## rhombohedral HgP2 (0001) surface (R3m, no. 160), Hg-terminated, with P beneath and, on the other side, P-terminated, with P and Hg beneath
r2SCAN+rVV10 results
averaged surface energy E_surf: 0.24 J m-2
cleavage energy per unit area: 29.9 meV Å⁻²
occupied surface-state level above the bulk VBM: 0.59 eV
tensile surface stress averaged over both faces and all in-plane directions: 0.0 N/m

## Y3Au2 (P4/mbm), (110) surface, ending in 2 Y over Y and, on the other side, ending in Y over Au
DFT-r2SCAN results
averaged surface energy E_surf: 1.22 J m-2
tensile surface stress averaged over both faces and all in-plane directions: 0.6 N/m

## cubic Li2AgSn (111) surface (F-43m, no. 216), terminated by a half layer of Li, with Li and Sn beneath and, on the other side, terminated by a half layer of Li, with Ag beneath
DFT-r2SCAN results
averaged surface energy E_surf: 0.75 J m-2
tensile surface stress averaged over both faces and all in-plane directions: -0.1 N/m

## tetragonal LaB2C2 (001) surface (P4/mbm, no. 127), La-terminated, with B2C2 beneath and, on the other side, B2C2-terminated, with La beneath
DFT-r2SCAN results
averaged surface energy E_surf: 1.79 J m-2
tensile surface stress averaged over both faces and all in-plane directions: 1.2 N/m

## SmAgSi (P-62m), (0001) surface, ending in Sm3Si over Ag3Si2 and, on the other side, ending in Ag3Si2 over Sm3Si
DFT-r2SCAN results
averaged surface energy E_surf: 1.65 J m-2
tensile surface stress averaged over both faces and all in-plane directions: 1.1 N/m

## tetragonal YPdPt2 (100) surface (P4/mmm, no. 123), YPt-terminated, with PdPt beneath and, on the other side, PdPt-terminated, with YPt beneath
DFT-r2SCAN results
averaged surface energy E_surf: 1.79 J m-2
tensile surface stress averaged over both faces and all in-plane directions: 1.9 N/m

## cubic Ca3Ni4Ga4 (110) surface (I-43m, no. 217), Ga-terminated, with 2 Ca beneath and, on the other side, Ni-terminated, with CaNi2Ga2 beneath
DFT-r2SCAN results
averaged surface energy E_surf: 1.33 J m-2
tensile surface stress averaged over both faces and all in-plane directions: 1.4 N/m

## rhombohedral HfZr3Ru4 (0001) surface (R-3m, no. 166), terminated by a half layer of Ru, with Zr, Ru and Hf beneath and, on the other side, terminated by a half layer of Ru, with Zr, Ru, Zr, Ru and Hf beneath
DFT-r2SCAN results
averaged surface energy E_surf: 2.56 J m-2
tensile surface stress averaged over both faces and all in-plane directions: 2.8 N/m

## TaSn2 (Fddd), (001) surface, ending in Sn over Ta and, on the other side, ending in 2 Sn over Sn
DFT-r2SCAN results
averaged surface energy E_surf: 1.13 J m-2
tensile surface stress averaged over both faces and all in-plane directions: 1.3 N/m

## CuHg2BS4 (I-4), (102) surface, ending in S over CuHg2BS and, on the other side, ending in 2 S over CuHg2BS
DFT-r2SCAN results
averaged surface energy E_surf: 0.28 J m-2
tensile surface stress averaged over both faces and all in-plane directions: 0.1 N/m

## Sr2CuZnO2Se2 (P3m1), (10-11) surface, ending in O over Sr and, on the other side, ending in Zn over Se
DFT-r2SCAN results
averaged surface energy E_surf: 0.67 J m-2
tensile surface stress averaged over both faces and all in-plane directions: -0.4 N/m

## cubic Cu6MgO8 (111) surface (Fm-3m, no. 225), O-terminated, with 3 Cu beneath and, on the other side, terminated by 3 O, with Cu3Mg beneath
DFT-r2SCAN results
averaged surface energy E_surf: 0.79 J m-2
tensile surface stress averaged over both faces and all in-plane directions: 2.0 N/m

## LaNiSb (F-43m), (100) surface, ending in LaSb over Ni and, on the other side, ending in Ni over LaSb
DFT-r2SCAN results
averaged surface energy E_surf: 0.89 J m-2
occupied surface-state level above the bulk VBM: 0.26 eV
bulk CBM minus lowest unoccupied surface-state energy: 0.19 eV
tensile surface stress averaged over both faces and all in-plane directions: -0.2 N/m

## trigonal HgGeTe (01-11) surface (P3m1, no. 156), HgGe-terminated, with Te beneath and, on the other side, Te-terminated, with HgGe beneath
r2SCAN+rVV10 results
averaged surface energy E_surf: 0.37 J m-2
tensile surface stress averaged over both faces and all in-plane directions: -0.2 N/m

## rhombohedral CaIr3Si7 (11-23) surface (R-3c, no. 167), Ca-terminated, with Si beneath and, on the other side, Si-terminated, with Si and 2 Si beneath
DFT-r2SCAN results
averaged surface energy E_surf: 1.43 J m-2
tensile surface stress averaged over both faces and all in-plane directions: 2.2 N/m

## orthorhombic VCr2Ga (100) surface (Ama2, no. 40), Cr-terminated, with VCrGa beneath and, on the other side, VCrGa-terminated, with Cr beneath
DFT-r2SCAN results
averaged surface energy E_surf: 2.04 J m-2
tensile surface stress averaged over both faces and all in-plane directions: 0.8 N/m

## cubic Ho5Mg24 (211) surface (I-43m, no. 217), terminated by 2 Mg, with Ho2Mg2 beneath and, on the other side, Ho-terminated, with 2 Mg beneath
DFT-r2SCAN results
averaged surface energy E_surf: 0.95 J m-2
tensile surface stress averaged over both faces and all in-plane directions: 0.4 N/m

## tetragonal Sc3ZrCu4 (100) surface (P4/mmm, no. 123), Sc3Zr-terminated, with 4 Cu beneath and, on the other side, terminated by 4 Cu, with Sc3Zr beneath
DFT-r2SCAN results
averaged surface energy E_surf: 1.76 J m-2
tensile surface stress averaged over both faces and all in-plane directions: 1.2 N/m

## trigonal Ti6O2N (0001) surface (P-31m, no. 162), terminated by 2 O, with 3 Ti beneath and, on the other side, terminated by 3 Ti, with N beneath
DFT-r2SCAN results
averaged surface energy E_surf: 2.18 J m-2
tensile surface stress averaged over both faces and all in-plane directions: -0.2 N/m

## monoclinic Y2Si9B36C (001) surface (Cm, no. 8), B-terminated, with SiB2 beneath and, on the other side, terminated by 2 Y, with SiB beneath
DFT-r2SCAN results
averaged surface energy E_surf: 2.63 J m-2
tensile surface stress averaged over both faces and all in-plane directions: 2.1 N/m

## monoclinic LaY15O24 (001) surface (C2, no. 5), YO2-terminated, with O beneath and, on the other side, YO3-terminated, with 2 Y beneath
DFT-r2SCAN results
averaged surface energy E_surf: 1.32 J m-2
occupied surface-state level above the bulk VBM: 0.31 eV
bulk CBM minus lowest unoccupied surface-state energy: 0.64 eV
tensile surface stress averaged over both faces and all in-plane directions: 0.2 N/m

## monoclinic Ti5TaC4 (001) surface (C2/m, no. 12), Ti-terminated, with C beneath and, on the other side, Ti-terminated, with Ti and C beneath
DFT-r2SCAN results
averaged surface energy E_surf: 2.45 J m-2
tensile surface stress averaged over both faces and all in-plane directions: 0.2 N/m

## Ti3Co5B2 (P4/mbm), (310) surface, ending in half a plane of Co over 2 Co, 2 Co, CoB, Ti, Ti, Ti2Co2B2, Ti, Ti, CoB, 2 Co, 2 Co, 2 Co and CoB and, on the other side, ending in half a plane of Co over CoB, Ti, Ti, Ti2Co2B2, Ti, Ti, CoB, 2 Co, 2 Co, 2 Co, CoB, Ti, Ti, Ti2Co2B2, Ti, Ti, CoB, 2 Co and 2 Co
DFT-r2SCAN results
averaged surface energy E_surf: 2.99 J m-2
tensile surface stress averaged over both faces and all in-plane directions: 2.2 N/m

## NdNi4Cd (F-43m), (311) surface, ending in Ni over Nd and, on the other side, ending in Cd over 3 Ni
DFT-r2SCAN results
averaged surface energy E_surf: 1.63 J m-2
tensile surface stress averaged over both faces and all in-plane directions: 1.9 N/m

## half-Heusler YNiBi (F-43m), (100) surface, ending in Ni over YBi and, on the other side, ending in YBi over Ni
DFT-r2SCAN results
averaged surface energy E_surf: 1.21 J m-2
tensile surface stress averaged over both faces and all in-plane directions: 0.1 N/m

## monoclinic TeSe5 (111) surface (C2, no. 5), terminated by a half layer of Se, with Se, Se, Se and Se beneath and, on the other side, terminated by a half layer of Se, with Te beneath
r2SCAN+rVV10 results
averaged surface energy E_surf: 0.27 J m-2
tensile surface stress averaged over both faces and all in-plane directions: 0.3 N/m

## hexagonal LiDySn (0001) surface (P6_3mc, no. 186), terminated by a half layer of Dy, with 3 Li beneath and, on the other side, terminated by a half layer of Dy, with Li beneath
DFT-r2SCAN results
averaged surface energy E_surf: 1.26 J m-2
tensile surface stress averaged over both faces and all in-plane directions: 0.1 N/m

## monoclinic CaLaCrWO6 (10-1) surface (Pc, no. 7), terminated by a half layer of O, with 2 O, O, CaLaCrW, O and 2 O beneath and, on the other side, terminated by a half layer of O, with O, CaLaCrW, O, 2 O and 2 O beneath
r2SCAN+U results
averaged surface energy E_surf: 1.43 J m-2
bulk CBM minus lowest unoccupied surface-state energy: 0.58 eV
tensile surface stress averaged over both faces and all in-plane directions: 0.1 N/m

## LaRu2GeP (I4mm), (001) surface, ending in half a plane of La over P and, on the other side, ending in half a plane of La over Ge
DFT-r2SCAN results
averaged surface energy E_surf: 1.20 J m-2
tensile surface stress averaged over both faces and all in-plane directions: 1.0 N/m

## tetragonal Ti3Te (101) surface (I-4, no. 82), Te-terminated, with Ti beneath and, on the other side, Te-terminated, with Ti and Ti beneath
DFT-r2SCAN results
averaged surface energy E_surf: 1.20 J m-2
tensile surface stress averaged over both faces and all in-plane directions: 1.9 N/m

## BaAs3 (C2/m), (110) surface, ending in As over As and, on the other side, ending in Ba over As
r2SCAN+rVV10 results
averaged surface energy E_surf: 0.71 J m-2
tensile surface stress averaged over both faces and all in-plane directions: 0.4 N/m

## rhombohedral Ba3YMnS6 (01-12) surface (R-3c, no. 167), terminated by a half layer of Ba, with S beneath
r2SCAN+rVV10 results
averaged surface energy E_surf: 0.90 J m-2
tensile surface stress averaged over both faces and all in-plane directions: 0.4 N/m